Computed values

crystal  symmetry  system  method  remark  result
YAuO2  R-3m, No. 166  -  r2SCAN  -  mean atomic volume 16.5 A^3/atom
Sr3PbS4  I4/mmm  -  r2SCAN  or more  highest hole effective mass in any crystal direction 50 m_e
ordered Ba0.5Sr0.5Br2  Pmc21, No. 26  -  r2SCAN+rVV10  without LO-TO splitting  highest phonon wavenumber at q = 0 (without LO–TO splitting) 149 cm⁻¹
bismuth telluroiodide (BiTeI)  P3m1, No. 156  -  r2SCAN+rVV10  -  average electron effective mass 0.37 m_e
Li2BAsO4  Cc, No. 9  gap: HSE06, wavelength: 589, thickness: 500  r2SCAN with independent particles and HSE06's gap, at 589 nm  -  refractive index n at 589 nm (below the direct band gap) 1.63; Δn at 589 nm (for hν < direct Eg) 0.109
TlGa(SO4)2  P-3  -  r2SCAN, of the electrons alone, at long wavelengths  -  refractive index n 1.686; double refraction 0.021
CsAuO  Cmcm, No. 63  -  r2SCAN+rVV10  -  calculated lowest direct bandgap 1.66 eV
ThCI  C2/m  -  r2SCAN+rVV10  -  net magnetization 0.00 Bohr magnetons per atom